## strontium gold silicide SrAuSi3 (No. 107), under +0.75% of biaxial strain in the (001) plane (on the ordered crystal's own axes)
PBE+D3 results
near-Fermi-level density of states (DOS, window half-width ≈ 0.4 eV): 0.266 states/eV per atom

## InGaPSb (R3m), (11-20) surface, 4.3 Å film
DFT-PBEsol results
electron affinity χ: 3.55 eV

## PdSeS (P21/c)
DFT-PBEsol results
remark: doubtful
a: 7.205 Å

## WRbN2F (No. 123), V_Rb^{0}, 30-atom cell, from the pure elements
DFT-PBE results
E_form: 1.93 eV